{"compound": "Nb2WAl3", "space_group": "R-3m", "method": "DFT (PBEsol)", "basal-plane ρλ [10⁻¹⁶ Ω m²]": 15.60, "ρ_0λ along c [10⁻¹⁶ Ω m²]": 11.69, "VRH Poisson's ratio": 0.275, "isotropic aggregate V_P [km/s]": 6.239, "polycrystalline shear wave velocity [km/s]": 3.474, "θ_D^el [K]": 457.1}
{"compound": "Ru2CuAl", "space_group": "Pmmm", "method": "DFT (PBEsol)", "bulk modulus B [GPa]": 230}
{"compound": "GaAuO3", "space_group": "Cmmm", "method": "r2SCAN meta-GGA", "average ε_∞": 6.143, "n_avg (long-wavelength limit, mean over directions)": 2.478}
{"compound": "Ca3AuAl3Si2", "space_group": "P-62m", "method": "DFT (PBEsol)", "V/N [Å^3/atom]": 20}
{"compound": "RuRhPt4Al6", "space_group": "I4/mmm", "method": "HSE06 hybrid DFT", "theoretical E_gap [eV]": 0.0}
{"compound": "Ba3SrNb2O9", "space_group": "P-3m1", "system": "-4.5% biaxial strain in the (10-10) plane", "method": "r2SCAN+D3(BJ)+SOC", "E(ε) − E(0) [meV atom⁻¹]": 38.30, "avg. in-plane stress (+ = tension) [GPa]": -9.215}
{"compound": "Ti2GaS", "space_group": "R3m", "method": "SevenNet-l3i5 (machine-learned potential)", "lowest Γ-point phonon frequency excluding acoustic modes (imaginary reported as negative) [cm^-1]": 125.2}
{"compound": "ordered KGa0.5Al0.5O2", "space_group": "P2/m", "method": "r2SCAN meta-GGA", "V/N [Å^3/atom]": 12}
{"compound": "Ti2ZrC", "space_group": "C2/m", "method": "HSE06 hybrid DFT", "lowest Γ-point phonon frequency excluding acoustic modes (imaginary reported as negative) [cm^-1]": -45.09}
{"compound": "Mo2GaC", "space_group": "P-6m2", "method": "DFT-LDA", "remark": "doubtful: it includes the strain energy of another functional's geometry", "energy per atom referenced to the R3m structure [meV atom⁻¹]": 63.08}
{"compound": "AuGaSSe", "space_group": "I212121", "method": "OFR2", "ΔH_f [eV atom⁻¹]": -0.4}
{"compound": "AgZnVO4", "space_group": "I-4", "system": "+1.6% biaxial strain in the (100) plane", "method": "HSE06 hybrid DFT", "V/N [Å^3/atom]": 16}